Simulation summary

r2SCAN+rVV10 run on unsupported 8-cation-layer Hf0.5Zr0.5O2 (110) slab cleaved from the monoclinic P21/c phase, Hf and Zr on alternate atomic planes, top and bottom surfaces each with 3 O exchanged for 3 NH per 38 Å² cell (remark: not checked against measurements) finished: d_1,2 (cation layers numbered from the surface, mean of both surfaces) = 1.360 Å, d_2,3 (cation layers numbered from the surface, mean of both surfaces) = 2.152 Å, d_3,4 (cation layers numbered from the surface, mean of both surfaces) = 1.476 Å, d_4,5 (cation layers numbered from the surface, mean of both surfaces) = 2.142 Å
r2SCAN+rVV10 run on a free-standing (110) film of 2 cation layers cut from tetragonal (P42/nmc) HfO2, indexed on a 3.6 × 3.6 × 5.2 Å cell, with 2 H2O taken up on each face per 26 Å² cell (remark: not checked against measurements) finished: d_1,2 (cation layers numbered from the surface, mean of both surfaces) = 2.542 Å
r2SCAN+rVV10 run on vacuum-separated ZrO2 (110) slab containing 4 cation planes and constructed from the nonpolar orthorhombic structure (space group Pbcn), indices in the a, b, c = 5.0, 5.6, 5.2 Å setting, adsorbate-free (remark: not checked against measurements; the Pbcn crystal isn't quite a minimum; it may have no barrier to the lower form; only metastable) finished: d_1,2 (cation layers numbered from the surface, mean of both surfaces) = 3.645 Å, d_2,3 (cation layers numbered from the surface, mean of both surfaces) = 3.631 Å
r2SCAN+rVV10 run on unsupported ultrathin film of rutile-phase GeO2 (P42/mnm) consisting of 3 cation planes parallel to (101), uncovered surfaces (remark: not checked against measurements; it may have no barrier to the lower form; only metastable) finished: d_1,2 (cation layers numbered from the surface, mean of both surfaces) = 2.429 Å
r2SCAN+rVV10 run on (0001)-cut slab of B4 (wurtzite, P63mc) AlN with 4 cationic layers and vacuum on both sides, bare, faces named by its polarization as cut (remark: not checked against measurements; the film left that phase as it relaxed, and what it became depends on the search) finished: cation interlayer distance d_1,2, counted from the positive polar face = 2.113 Å, cation interlayer distance d_2,3, counted from the positive polar face = 2.211 Å, cation interlayer distance d_3,4, counted from the positive polar face = 2.113 Å
r2SCAN+rVV10 run on (-201)-oriented freestanding β-Ga2O3 (C2/m) film 6 cation layers thick, indexed on a 12.2 × 3.0 × 5.8 Å cell, 2×1 cell, with 1 × (O replaced by 2 F) on each face per 45 Å² cell (remark: not checked against measurements) finished: d_1,2 (cation layers numbered from the surface, mean of both surfaces) = 1.671 Å, d_2,3 (cation layers numbered from the surface, mean of both surfaces) = 2.901 Å, d_3,4 (cation layers numbered from the surface, mean of both surfaces) = 1.849 Å